First-principles data

Au1 Ga2 Ni1 Sr1 [#129] | r2SCAN | field gradient Vzz (Sr): 0.69 ×10²¹ V/m² | field gradient's asymmetry (Sr): 0.00 | quadrupole coupling size (Sr): 5.11 MHz | highest NQR line (Sr): 0.851 MHz | field gradient Vzz (Ni): 1.27 ×10²¹ V/m² | field gradient's asymmetry (Ni): 0.00
La4Ni2Pd [Cc] | r2SCAN | field gradient Vzz (Pd): 12.6 ×10²¹ V/m² | field gradient's asymmetry (Pd): 0.22 | quadrupole coupling size (Pd): 202 MHz | highest NQR line (Pd): 59.9 MHz
In1 Mo6 S8 [#148] | r2SCAN | reflectance (450 nm): 41 % | reflectance (550 nm): 41 % | reflectance (633 nm): 43 % | reflectance (650 nm): 46 %
Si1 Te4 Zn2 [#121] | r²SCAN+rVV10 shifted to the HSE06 gap | refractive index at long wavelengths: 2.85 | electronic permittivity: 8.13 | refractive index at 589 nm: 3.22 | birefringence at long wavelengths: 0.017 | birefringence at 589 nm: 0.016 | onset of direct absorption at 1 per μm: 2.56 eV
Co1 F8 La2 [#12] | r²SCAN+U | electron mass (at 23° from [10−1]): 20 m_e | electron mass (at 18° from [101]): 28 m_e | electron mass (along b): 40 m_e
Mo1 V3 Zr2 [#166] | r2SCAN | colour CIELAB (L*): 84 | colour CIELAB (a*): -1 | colour CIELAB (b*): 1 | colour CIELAB (C*): 2
Ba3 Ir1 N3 [#176] | r2SCAN | elastic constant (C11): 98.6 GPa | elastic constant (C12): 31.5 GPa | elastic constant (C13): 36.0 GPa | elastic constant (C33): 108 GPa | elastic constant (C44): 25.9 GPa
B2 Mn1 Rh5 Sc2 [#127] | r2SCAN | permittivity at 633 nm (ε1): 0.22 | permittivity at 633 nm (ε2): 22